DFT results

lithium barium magnesium silicide Li$_2$BaMg$_2$Si$_2$ in R$\bar{3}$m, #166, (10$\bar{1}$0) slab, film thickness 3.9 Å; r2SCAN meta-GGA (remark: doubtful: it includes the strain energy of another functional's geometry); surface energy: 0.85 J/m²
scandium zirconium nitride ScZrN$_2$ in P4/mmm, #123, (110) slab, film thickness 4.5 Å; DFT-LDA (remark: doubtful: it includes the strain energy of another functional's geometry); surface energy: 1.83 J/m²
sodium tantalum nitride NaTaN$_2$ in I$\bar{4}$2d, #122, (110) slab, film thickness 11.3 Å; PET-MAD-S 1.6 (machine-learned potential); surface energy: 1.94 J/m²
hafnium zirconium niobium nitride HfZr$_2$NbN$_4$ in P4/mmm, #123, (110) slab, film thickness 9.0 Å; r2SCAN+D3(BJ)-ATM; surface energy: 1.69 J/m²
strontium silver aluminum silicide SrAgAl$_2$Si in Imm2, #44, (100) slab, film thickness 4.2 Å; HISS+SOC (remark: doubtful: it includes the strain energy of another functional's geometry); surface energy: 1.00 J/m²
Na-Hg compound NaHg in Cmcm, #63, (001) slab, film thickness 10.3 Å; PET-OMat-S (machine-learned potential); surface energy: 0.25 J/m²
Ti-Nb-Co compound Ti$_2$NbCo in P4/mmm, #123, (110) slab, film thickness 4.2 Å; DFT (PBEsol); surface energy: 2.10 J/m²
WMo$_2$Ge$_4$Si$_2$(010) in Fmm2, #42, film thickness 12.1 Å; MACE-MPA-0 (machine-learned potential); surface energy: 1.53 J/m²
Mg$_2$Zn$_2$S$_3$Te(010) in Cm, #8, film thickness 6.0 Å; PET-MAD-S 1.6 (machine-learned potential); surface energy: 0.47 J/m²
Ti2Nb2In in C2/m, (010) surface, 11.1 Å film; PET-OMAD-S (machine-learned potential); surface energy: 1.81 J/m²
FeAl3 in P42/mnm, (001) surface, 15.7 Å film; WC (remark: doubtful: it includes the strain energy of another functional's geometry); surface energy: 2.30 J/m²
magnesium hafnium arsenide MgHfAs$_2$ in R$\bar{3}$m, #166, (10$\bar{1}$0) slab, film thickness 6.6 Å; r2SCAN meta-GGA (remark: doubtful: it includes the strain energy of another functional's geometry); surface energy: 1.25 J/m²
barium scandium silicide BaScSi in P4/nmm, #129, (100) slab, film thickness 7.2 Å; WC (remark: doubtful: it includes the strain energy of another functional's geometry); surface energy: 0.95 J/m²
Zr3TiRh4 in P4/mmm, (110) surface, 11.0 Å film; r2SCAN+SOC (remark: doubtful: it includes the strain energy of another functional's geometry); surface energy: 1.62 J/m²
barium manganese tungsten oxide BaMnWO$_6$ in P312, #149, (11$\bar{2}$0) slab, film thickness 10.2 Å; r2SCAN meta-GGA; surface energy: 0.89 J/m²
NaAlH4 in I41/a, (101) surface, 9.0 Å film; r2SCAN meta-GGA; surface energy: 0.24 J/m²
Ag2Al in Cm, (010) surface, 8.7 Å film; HSE06 hybrid DFT (remark: doubtful: it includes the strain energy of another functional's geometry); surface energy: 0.96 J/m²
Ti-Co-Ni-Al compound TiCoNi$_2$Al$_2$ in Cmmm, #65, (010) slab, film thickness 12.4 Å; HISS (remark: doubtful: it includes the strain energy of another functional's geometry); surface energy: 1.52 J/m²
InHBr in C2/m, (001) surface, 13.4 Å film; r2SCAN meta-GGA; surface energy: 0.08 J/m²
Y-Ru-Ag compound Y$_6$Ru$_5$Ag in Immm, #71, (001) slab, film thickness 21.5 Å; WC (remark: doubtful: it includes the strain energy of another functional's geometry); surface energy: 1.85 J/m²
ZnInPS(11$\bar{2}$0) in R3m, #160, film thickness 8.0 Å; r2SCAN+D3(BJ); surface energy: 0.69 J/m²
Fe-Pd-Cu compound FePd$_3$Cu in Cmcm, #63, (110) slab, film thickness 7.6 Å; r2SCAN meta-GGA; surface energy: 1.91 J/m²
SrInN in P4/nmm, (100) surface, 7.7 Å film; r2SCAN+D3(BJ)-ATM; surface energy: 0.97 J/m²
tin manganese telluride Sn$_2$MnTe$_4$ in C2/m, #12, (100) slab, film thickness 13.5 Å; MACE-MPA-0 (machine-learned potential); surface energy: 0.24 J/m²
tantalum selenide TaSe$_4$ in P4/mcc, #124, (110) slab, film thickness 8.3 Å; HSE06 hybrid DFT (remark: doubtful: it includes the strain energy of another functional's geometry); surface energy: -0.02 J/m²
Zr2BTe in P63/mmc, (11-20) surface, 3.6 Å film; r2SCAN meta-GGA; surface energy: 1.41 J/m²
silver manganese selenide AgMnSe$_2$ in P$\bar{3}$m1, #164, (11$\bar{2}$0) slab, film thickness 7.5 Å; DFT (PBEsol); surface energy: 0.46 J/m²
titanium aluminum oxide Ti$_2$AlO$_5$ in Cmcm, #63, (001) slab, film thickness 14.5 Å; r2SCAN meta-GGA; surface energy: 1.63 J/m²
zirconium germanide Zr$_2$Ge in P4/nmm, #129, (100) slab, film thickness 9.8 Å; r2SCAN meta-GGA; surface energy: 1.88 J/m²
anti-B-sesquioxide-type Mg3N2 in C2/m, (100) surface, 15.3 Å film; PET-OMAD-S (machine-learned potential) (remark: doubtful: this method may have relaxed the cell to another structure than the given one); surface energy: 1.41 J/m²
TiPdNiAu in I-4m2, (100) surface, 11.5 Å film; r2SCAN+rVV10; surface energy: 2.41 J/m²
titanium silicide Ti$_5$Si in R32, #155, (10$\bar{1}$0) slab, film thickness 7.2 Å; DFT-LDA (remark: doubtful: it includes the strain energy of another functional's geometry); surface energy: 2.33 J/m²